r²SCAN run on V2Ba2Se5 in Pnma (remark: the magnetic order is undecided) finished: maximum magnetic moment on an individual atom = 2.07 Bohr magnetons, magnetization = 0.00 T, abs(P(EF)) = 0.00 %, energy of the lowest non-ferromagnetic order relative to the ferromagnetic state = -3 meV per magnetic atom
r²SCAN run on LaHf4Mo2 in P4/nmm finished: formation energy = 0.02 eV/atom
r2SCAN+U run on RhFeNa2O6 in P21/c finished: mass density = 4.76 g/cm³, decomposition energy ΔEd (compound minus competing phases) = 139 meV/atom, density of states at the Fermi energy = 0.11 per eV per atom
r2SCAN+rVV10 run on nickel diselenide in P-3m1 finished: magnetic moment = 0.00 μB per atom